Calculated properties

Crystal & Case & Functional & Remark & Result \\
\hline
thermal TiSi$_2$ ALD with TiF$_4$ in the first half-cycle and SiH$_2$I$_2$ in the second, on the Si termination of C49-TiSi$_2$(021) (a < c < b) & doses: 10 Pa for 2 s then 100 Pa for 10 s, with 5 s purges & a mean-field microkinetic model on rev-vdW-DF2 (worse than guessing on published processes) & this model missed its lab check; some by-products' volatility is assumed; rests on which adsorbates are assumed to crowd each other; a dose's limit may be the assumed depth at some temperatures & lowest temperature of the ALD window (scanned from 50 to 400 °C) 200 °C; highest temperature of the ALD window (scanned from 50 to 400 °C) 350 °C \\
ALD cycle of Ni(CH2CHCH2)Cp then O$_3$ depositing Ni thermally on Ni(111) & doses: 10 Pa for 2 s then 100 Pa for 10 s, with 5 s purges & a mean-field microkinetic model on r2SCAN+rVV10//rev-vdW-DF2 (worse than guessing on published processes) & this model missed its lab check; the growth of metal is probably false, as such processes give oxides; the model has no sink for the precursor's carbon, so any that stays limits growth; saturation is unsure, as dense layers rebuild the surface & lowest temperature of the ALD window (scanned from 50 to 400 °C) 250 °C \\
thermal (plasma-free) ALD of Mo on Mo(111), MoCl$_4$ + Si$_2$H$_6$ chemistry & doses: 10 Pa for 2 s then 100 Pa for 10 s, with 5 s purges & a mean-field microkinetic model on optB88-vdW//rev-vdW-DF2 (worse than guessing on published processes) & this model missed its lab check; some by-products' volatility is assumed & lowest temperature of the ALD window (scanned from 50 to 400 °C) 350 °C; highest temperature of the ALD window (scanned from 50 to 400 °C) 400 °C \\
thermal-mode ALD Ru on Ru(10-15) (precursor: Ru(1,3-CHD)(CO)$_3$, co-reactant: N$_2$H$_4$) & doses: 10 Pa for 2 s then 100 Pa for 10 s, with 5 s purges, chd: 1,3-cyclohexadiene & a mean-field microkinetic model on RPBE//rev-vdW-DF2 (worse than guessing on published processes) & this model missed its lab check; every site acts as a step edge in the model; the precursor already loosens a ligand as it lands; the model has no sink for the precursor's carbon, so any that stays limits growth; the window has gaps & lowest temperature of the ALD window (scanned from 50 to 400 °C) 75 °C \\
thermal (plasma-free) ALD of Ir on Ir(111), Ir(CH$_2$CHCH$_2$)$_3$ + O$_3$ chemistry & doses: 10 Pa for 2 s then 100 Pa for 10 s, with 5 s purges & a mean-field microkinetic model on optB88-vdW//rev-vdW-DF2 (worse than guessing on published processes) & this model missed its lab check; the precursor already loosens a ligand as it lands; the model has no sink for the precursor's carbon, so any that stays limits growth; saturation is unsure, as dense layers rebuild the surface & lowest temperature of the ALD window (scanned from 50 to 400 °C) 150 °C \\
thermal ALD of Cu on Cu(111) from [CuCl]3, then HCOOH & doses: 10 Pa for 2 s then 100 Pa for 10 s, with 5 s purges & a mean-field microkinetic model on r2SCAN+rVV10//rev-vdW-DF2 (worse than guessing on published processes) & this model missed its lab check; growth may be false or begin too cold, as the functionals may put it too far downhill & lowest temperature of the ALD window (scanned from 50 to 400 °C) 225 °C; highest temperature of the ALD window (scanned from 50 to 400 °C) 400 °C \\